DFT results

| formula | space group | system | method | result |
|---|---|---|---|---|
| yttrium indium gallium nitride YIn3GaN5 | R3m | - | PET-OMAD-S (machine-learned potential) | average volume per atom 15.2 Å^3/atom |
| chalcopyrite magnesium silicon arsenide | I-42d | (001) in-plane biaxial strain of -1.5% | r²SCAN | E(ε) − E(0) 2.581 meV per atom; mean in-plane normal stress in the tension-positive convention -1.198 GPa |
| Zr3IrRh2Zn3 | P-62m | - | MACE-MPA-0 (machine-learned potential) | heat of formation -0.63 eV atom⁻¹ |
| Ti6Nb3NiPd2 intermetallic | Cmmm | - | r²SCAN+rVV10 | heat of formation -0.27 eV atom⁻¹ |